Computed values

[MACE-MPA-0+D3(BJ) (machine-learned potential)] ordered GaAs0.4Sb0.6 [I-4m2], uniaxial strain ε = +0.8% along [110]: ΔE vs. the undeformed cell = 0.216 meV per atom, σ (uniaxial, tension positive) = 0.331 GPa
[PET-OMat-S (machine-learned potential)] InF3 [R-3c], +1.5% biaxial strain in the (0001) plane: ΔE vs. the undeformed cell = 0.387 meV per atom, mean in-plane stress σ_∥ (positive = tensile) = 0.248 GPa
[PET-OMAD-S (machine-learned potential)] Sc4Hf2TlIn [P4/mmm], (001) plane strained biaxially by +1.5%: ΔE vs. the undeformed cell = 1.525 meV per atom, mean in-plane stress σ_∥ (positive = tensile) = 0.750 GPa
[PET-MAD-S 1.6 (machine-learned potential)] Ba2SeH2 [I4/mmm], uniaxial strain ε = -0.8% along [100]: ΔE vs. the undeformed cell = 0.395 meV per atom, σ (uniaxial, tension positive) = -0.649 GPa
[PET-OMAD-S+D3(BJ) (machine-learned potential)] Sb4Se3 [R-3m], (0001) plane strained biaxially by -3%: ΔE vs. the undeformed cell = 6.882 meV per atom, mean in-plane stress σ_∥ (positive = tensile) = -1.502 GPa
[PBEsol] Hf3GeO [Cmcm], uniaxial strain ε = -2.4% along [100]: ΔE vs. the undeformed cell = 4.463 meV per atom, σ (uniaxial, tension positive) = -3.384 GPa
[PET-OMAD-S (machine-learned potential)] Ta5Nb2 [I4/mmm], -1.5% biaxial strain in the (001) plane: ΔE vs. the undeformed cell = 2.987 meV per atom, mean in-plane stress σ_∥ (positive = tensile) = -1.993 GPa
[MEAM (force field)] Co3Ni2 [P4/mmm], (110) plane strained biaxially by +0.75%: ΔE vs. the undeformed cell = 1.075 meV per atom, mean in-plane stress σ_∥ (positive = tensile) = 2.066 GPa
[LDA] Hf2CrMn [Fm-3m], under uniaxial strain of -3% in the [111] direction, other dimensions fixed (remark: doubtful): ΔE vs. the undeformed cell = 10.07 meV per atom, σ (uniaxial, tension positive) = -6.619 GPa
[PET-MAD-S 1.6 (machine-learned potential)] In4AlP4Sb [Imm2], -3% biaxial strain in the (001) plane: ΔE vs. the undeformed cell = 12.76 meV per atom, mean in-plane stress σ_∥ (positive = tensile) = -2.669 GPa
[MACE-MPA-0 (machine-learned potential)] TiNi2Al [Fm-3m], -1.6% biaxial strain in the (001) plane: ΔE vs. the undeformed cell = 2.244 meV per atom, mean in-plane stress σ_∥ (positive = tensile) = -1.657 GPa
[PBEsol] MnSn2 [I4/mcm], uniaxial strain ε = +1.6% along [001]: ΔE vs. the undeformed cell = 2.526 meV per atom, σ (uniaxial, tension positive) = 2.636 GPa